Calculated properties

Ge2O≡Si• center near the interface of HfO2/SiO2 with Si0.75Ge0.25(001) coherently strained to Si, 0.4 Å into the Si0.75Ge0.25 from interface 4, the lower (001) face of Si0.75Ge0.25 against SiO2, total charge +1, reaction: Si-H → bare Si + H on a nearby anion by DFT (r2SCAN) (remark: one path at one site in one model; the products have a lower arrangement; only H's modes are counted; the same calculation in HSE06 missed its lab check) -> ZPE(TS) − ZPE(initial state), H isotope -0.085 eV, ZPE(TS) − ZPE(initial state), D isotope -0.060 eV, zero-point energy correction to the reverse barrier for hydrogen -0.168 eV, change in reverse barrier height due to zero-point energy, D case -0.119 eV, reaction-energy shift from zero-point motion for ¹H 0.083 eV, zero-point energy contribution to ΔE of reaction, with deuterium 0.059 eV
near-interface Ga dangling bond with three As back-bonds at Al2O3/In0.5Ga0.5As(110), 1.2 Å into the In0.5Ga0.5As from interface 1, the upper (110) face of In0.5Ga0.5As against Al2O3, total charge 0, reaction: among the atoms of Ga• + HF, a step that breaks O-H and forms Ga-O, Ga-F, Ga-O and As-H by DFT (r2SCAN) (remark: one path at one site in one model; a more direct path may be much lower; the dangling bond's spin starts on another atom; the start was held apart, and is no minimum; the reactants have a lower arrangement; the products have a lower arrangement; only H's modes are counted; not checked against measurements) -> ZPE(TS) − ZPE(initial state), H isotope -0.052 eV, ZPE(TS) − ZPE(initial state), D isotope -0.037 eV, zero-point energy correction to the reverse barrier for hydrogen 0.055 eV, change in reverse barrier height due to zero-point energy, D case 0.039 eV, reaction-energy shift from zero-point motion for ¹H -0.107 eV, zero-point energy contribution to ΔE of reaction, with deuterium -0.076 eV
O vacancy near the interface of SiO2 on a Si0.75Ge0.25(001) layer strained to the Si lattice, 0.1 Å into the amorphous SiO2 from interface 1, total charge +1, reaction: Si-H-Si → Si-Si + H on a nearby anion by DFT (r2SCAN) (remark: one path at one site in one model; more than one step, with one saddle converged; only H's modes are counted; not checked against measurements) -> ZPE(TS) − ZPE(initial state), H isotope -0.100 eV, ZPE(TS) − ZPE(initial state), D isotope -0.071 eV, zero-point energy correction to the reverse barrier for hydrogen -0.182 eV, change in reverse barrier height due to zero-point energy, D case -0.129 eV, reaction-energy shift from zero-point motion for ¹H 0.082 eV, zero-point energy contribution to ΔE of reaction, with deuterium 0.058 eV
O vacancy near the interface of a SiO2 layer on the polar faces of GaN, 1.1 Å into the amorphous SiO2 from interface 2, the N face, (000-1), of GaN against SiO2, total charge 0, reaction: Si-Si + H2 → Si-H + H-Si by DFT (r2SCAN) (remark: one path at one site in one model; only H's modes are counted; not checked against measurements) -> ZPE(TS) − ZPE(initial state), H isotope 0.051 eV, ZPE(TS) − ZPE(initial state), D isotope 0.036 eV, zero-point energy correction to the reverse barrier for hydrogen -0.117 eV, change in reverse barrier height due to zero-point energy, D case -0.083 eV, reaction-energy shift from zero-point motion for ¹H 0.168 eV, zero-point energy contribution to ΔE of reaction, with deuterium 0.119 eV
C DB backed by three Si atoms near the 4H-SiC(0001)/Al2O3 interface, 0.9 Å into the 4H-SiC from interface 2, the C face, (000-1), of 4H-SiC against Al2O3, total charge +1, reaction: among the atoms of C-H + H on an anion, a step that breaks C-H, C-Al, O-Al and O-H and forms C-H, C-H, O-Al, Al-O, O-Al, Al-H and Al-O by DFT (r2SCAN) (remark: one path at one site in one model; a more direct path may be much lower; only H's modes are counted; not checked against measurements) -> ZPE(TS) − ZPE(initial state), H isotope -0.207 eV, ZPE(TS) − ZPE(initial state), D isotope -0.146 eV, zero-point energy correction to the reverse barrier for hydrogen -0.188 eV, change in reverse barrier height due to zero-point energy, D case -0.133 eV, reaction-energy shift from zero-point motion for ¹H -0.019 eV, zero-point energy contribution to ΔE of reaction, with deuterium -0.013 eV
In dangling bond (backed by two As and two O) near the Al2O3/In-terminated InAs(001) interface, 1.0 Å into the InAs from interface 1, the upper cation-terminated (001) face of InAs against Al2O3, total charge +1, reaction: In-H → bare In + H in a nearby bond by DFT (r2SCAN) (remark: one path at one site in one model; the bonds that change differ from those named; may include a change elsewhere in the stack; only H's modes are counted, with one too many at the saddle; not checked against measurements) -> ZPE(TS) − ZPE(initial state), H isotope -0.027 eV, ZPE(TS) − ZPE(initial state), D isotope -0.019 eV, zero-point energy correction to the reverse barrier for hydrogen -0.019 eV, change in reverse barrier height due to zero-point energy, D case -0.014 eV, reaction-energy shift from zero-point motion for ¹H -0.008 eV, zero-point energy contribution to ΔE of reaction, with deuterium -0.005 eV
N vacancy in the interfacial region of pseudomorphic Al0.25Ga0.75N on GaN(0001), 1.6 Å into the GaN from interface 1, the Ga face, (0001), of GaN against Al0.25Ga0.75N, total charge +2, reaction: H in the N vacancy → the vacancy + H on a nearby anion by DFT (r2SCAN) (remark: one path at one site in one model; only H's modes are counted; not checked against measurements) -> ZPE(TS) − ZPE(initial state), H isotope 0.012 eV, ZPE(TS) − ZPE(initial state), D isotope 0.008 eV, zero-point energy correction to the reverse barrier for hydrogen -0.157 eV, change in reverse barrier height due to zero-point energy, D case -0.111 eV, reaction-energy shift from zero-point motion for ¹H 0.168 eV, zero-point energy contribution to ΔE of reaction, with deuterium 0.119 eV
near-interface Ga dangling bond with three As back-bonds at HfO2/GaAs(110), 1.0 Å into the GaAs from interface 2, the lower (110) face of GaAs against HfO2, total charge 0, reaction: Ga• + HCl → Ga-Cl + H by DFT (r2SCAN) (remark: one path at one site in one model; the released atom ends up bonded, not free; only H's modes are counted; not checked against measurements) -> ZPE(TS) − ZPE(initial state), H isotope -0.129 eV, ZPE(TS) − ZPE(initial state), D isotope -0.092 eV, zero-point energy correction to the reverse barrier for hydrogen -0.081 eV, change in reverse barrier height due to zero-point energy, D case -0.057 eV, reaction-energy shift from zero-point motion for ¹H -0.049 eV, zero-point energy contribution to ΔE of reaction, with deuterium -0.034 eV
oxygen vacancy near the a-La2O3/a-SiO2 interface, 1.2 Å into the amorphous SiO2 from interface 1, total charge 0, reaction: Si-Si + a free H atom → Si• + H-Si, or a bridge of H by DFT (r2SCAN) (remark: one path at one site in one model; may include a change elsewhere in the stack; the start is hardly a minimum; only H's modes are counted; not checked against measurements) -> ZPE(TS) − ZPE(initial state), H isotope 0.014 eV, ZPE(TS) − ZPE(initial state), D isotope 0.010 eV, zero-point energy correction to the reverse barrier for hydrogen -0.199 eV, change in reverse barrier height due to zero-point energy, D case -0.141 eV, reaction-energy shift from zero-point motion for ¹H 0.214 eV, zero-point energy contribution to ΔE of reaction, with deuterium 0.151 eV
near-interface O vacancy in polar-face SiO2/4H-SiC interface model 3, 0.6 Å into the amorphous SiO2 from interface 2, the C face, (000-1), of 4H-SiC against SiO2, total charge 0, reaction: Si-C + H2O → Si-OH + H-C by DFT (r2SCAN) (remark: one path at one site in one model; the bonds that change differ from those named; may include a change elsewhere in the stack; only H's modes are counted, with one too many at the saddle; not checked against measurements) -> ZPE(TS) − ZPE(initial state), H isotope -0.097 eV, ZPE(TS) − ZPE(initial state), D isotope -0.069 eV, zero-point energy correction to the reverse barrier for hydrogen -0.067 eV, change in reverse barrier height due to zero-point energy, D case -0.048 eV, reaction-energy shift from zero-point motion for ¹H -0.029 eV, zero-point energy contribution to ΔE of reaction, with deuterium -0.021 eV
oxygen vacancy (V_O) close to the interface of gallium-terminated GaSb(001) with Al2O3, 0.2 Å into the amorphous Al2O3 from interface 1, the upper cation-terminated (001) face of GaSb against Al2O3, total charge +1, reaction: H in the O vacancy → the vacancy + H on a nearby anion by DFT (r2SCAN) (remark: one path at one site in one model; the products have a lower arrangement; only H's modes are counted; not checked against measurements) -> ZPE(TS) − ZPE(initial state), H isotope -0.036 eV, ZPE(TS) − ZPE(initial state), D isotope -0.026 eV, zero-point energy correction to the reverse barrier for hydrogen -0.179 eV, change in reverse barrier height due to zero-point energy, D case -0.126 eV, reaction-energy shift from zero-point motion for ¹H 0.142 eV, zero-point energy contribution to ΔE of reaction, with deuterium 0.101 eV
O vacancy near the interface of the (001) face of monoclinic HfO2 on amorphous SiO2, 6.0 Å into the amorphous SiO2 from interface 1, total charge 0, reaction: Si-Si + HF → Si-F + H-Si by DFT (r2SCAN) (remark: one path at one site in one model; only H's modes are counted; not checked against measurements) -> ZPE(TS) − ZPE(initial state), H isotope -0.137 eV, ZPE(TS) − ZPE(initial state), D isotope -0.097 eV, zero-point energy correction to the reverse barrier for hydrogen -0.093 eV, change in reverse barrier height due to zero-point energy, D case -0.066 eV, reaction-energy shift from zero-point motion for ¹H -0.044 eV, zero-point energy contribution to ΔE of reaction, with deuterium -0.031 eV
Si dangling bond back-bonded to two Si and one O near the HfO2/Si(001) interface, 0.4 Å into the Si from interface 1, the upper (001) face of Si against HfO2, total charge -1, reaction: Si-H + H in a bond of the channel → bare Si + H2 by DFT (r2SCAN) (remark: one path at one site in one model; the bonds that change differ from those named; only H's modes are counted; the same calculation in HSE06 missed its lab check) -> ZPE(TS) − ZPE(initial state), H isotope -0.164 eV, ZPE(TS) − ZPE(initial state), D isotope -0.116 eV, zero-point energy correction to the reverse barrier for hydrogen -0.123 eV, change in reverse barrier height due to zero-point energy, D case -0.087 eV, reaction-energy shift from zero-point motion for ¹H -0.041 eV, zero-point energy contribution to ΔE of reaction, with deuterium -0.029 eV